First-principles data

Within PBEsol+D3, the (110) face of cubic BaF₂ (8.7 Å film) (remark: doubtful: the pseudopotential, basis or grid may have caused an error) is found to have a calculated electronic band gap of 6.46 eV. As measured, bulk BaF2 (fluorite, Fm-3m) has a band gap of 10.59 eV (low temperature).
A (110) slab of Fe₂Ge (about 11 Å thick, with Ru for the outermost Fe) was studied in GGA-PBEsol, where its mean nearest-neighbor separation equals 2.474 Å, its thickness d from the bottommost to the topmost atom equals 9.483 Å and its substituent–host NN distance in the slab equals 2.463 Å.
The (11-20) face of Pb₂CdSTe₂ (space group No. 164) (10.8 Å film) was studied in HSE, where its calculated electronic band gap equals 1.49 eV.
Within DFT-LDA, the neutral point defect V_Co in TaIrCo₄ (space group No. 216) (24-atom cell) is found to have a density of states within about 0.4 eV of the Fermi energy of 1.425 states/eV per atom, a spin polarisation near the Fermi level of -43.92 %, a net μ_spin per cell of 19.09 μB and a largest single-site spin moment (m_max) of 1.266 μB.
Within r²SCAN, a (10-10) slab of MgAl₂B₆ (about 14 Å thick ({11-20} on the underlying hexagonal axes)) is found to have a density of states within about 0.2 eV of the Fermi energy of 0.147 states/eV per atom.
Within GGA-PBEsol, the (110) face of ZrPtIn (space group No. 216) (4.5 Å film) is found to have a workfunction of 4.37 eV.
The (001) face of NiCu (space group No. 12) (4.2 Å film) was studied in r²SCAN, where its magnetic moment equals 0.28 μB per atom.
Within DFT-LDA, the (11-20) face of BaSbAs (space group No. 156) (9.6 Å film) (remark: doubtful: it includes the strain energy of another functional's geometry) is found to have a surface energy per unit area of 0.49 J/m².
Within r²SCAN, Sc₂AlSe (space group No. 166) is found to have a V/N of 21.1 Å^3/atom.
The neutral point defect V_Hf (site 1 of 3) in Hf₃NbMo₂N₆ (space group No. 146) (48-atom cell) was studied in TPSS, where its density of states within about 0.4 eV of the Fermi energy equals 0.365 states/eV per atom.
A sheet of Mg2SeI2 (space group P-3m1) (1 layer) was studied in SCAN+rVV10, where its E_vac − E_CBM equals 3.26 eV.
Within SG4, the neutral point defect Sn_Ga (site 3 of 4) in Ca₂AgGa₆Sn (space group No. 115) (30-atom cell) is found to have a density of states within about 0.4 eV of the Fermi energy of 0.281 states/eV per atom.
The point defect Ge_Si (5-fold site) in Ca₂Pd₄SnSi₃ (space group No. 115) (1 in 12) was studied in GGA-PBEsol, where its density of states within about 0.4 eV of the Fermi energy equals 0.472 states/eV per atom.
Within PBEsol+U, a neutral F vacancy (site 2 of 3) in BaTiF5 (space group C2/c) (42-atom cell) is found to have a calculated maximum gap around the Fermi energy of 2.942 eV and a calculated energy of the lowest unoccupied state relative to the highest occupied state of 0.466 eV.
The (110) face of NbVMn₂ (space group No. 123) (4.1 Å film) was studied in GGA-PBEsol (remark: doubtful), where its density of states within about 0.2 eV of the Fermi energy equals 1.165 states/eV per atom, its spin polarisation near the Fermi level equals -27.47 % and its largest single-site spin moment (m_max) equals 1.292 μB.
Within r²SCAN, Ti2IrNiCu2Al2 (space group P-4m2) is found to have a lattice parameter along the a axis of 4.227 Å and a unit cell dimension c of 6.011 Å.